Calculated properties

Task: estimate the r2SCAN+rVV10//rev-vdW-DF2 result for the surface reaction NH<sub>3</sub>* → NH<sub>2</sub>* + H* over Ru(10-15) at a chd coverage of 1.2 per nm² (1.69 nm² cell, chd: 1,3-cyclohexadiene) (remark: the same calculation in rev-vdW-DF2 missed its lab check on clean surfaces' barriers; the clean surface's cell may differ in width).
Answer: change in transition-state energy from the clean surface, with both energies relative to the gas 0.36 eV

Q: What does PBE0-D3(BJ)/SMD//B3LYP-D4 give for the aqueous-phase hydrolysis of the Sn-O linkage by H<sub>3</sub>O⁺ in the SnF<sub>3</sub>-OSn(OH)<sub>3</sub> cluster representing SnO<sub>2</sub> (microsolvated by 3 additional H2O, c(etchant) = 1 mol/L, bond hydrolysis) (remark: this method missed its lab check; the change with temperature is unreliable; the metal has fewer neighbors than in many solids, so may react far more easily than its film; the metal may hold too few waters; ωB97M-V's barriers on metals are below measured ones; forms with a further bridge, which can be much lower, were left out)?
A: The common logarithm of the transition-state theory (TST) rate per bond per second in 1 molar etchant at 80 °C is 4.0 and the common logarithm of the transition-state theory (TST) rate per bond per second in 1 molar etchant at 160 °C is 5.6.

Q: What does HSE06 give for an O vacancy near the interface of HfO<sub>2</sub>/SiO<sub>2</sub> on the (110) surface of Si (4.8 Å into the amorphous HfO2 from interface 2, the first interface of SiO2 with HfO2, total charge +1, reaction: H in the O vacancy → the vacancy + H on a nearby anion) (remark: one path at one site in one model; not checked against measurements)?
A: The forward energy barrier is 2.81 eV.

Task: estimate the HISS result for Mg on Ga's site with added H near the interface of pseudomorphic Al0.25Ga0.75N on GaN(0001) (4.0 Å into the Al0.25Ga0.75N from interface 1, the Ga face, (0001), of GaN against Al0.25Ga0.75N) (remark: one site in one model; not checked against measurements).
Answer: final-minus-initial energy of the passivation reaction, exchanging atoms with molecular H<sub>2</sub>, at E<sub>F</sub> = E<sub>v</sub> + E<sub>g</sub>/2 of GaN -0.09 eV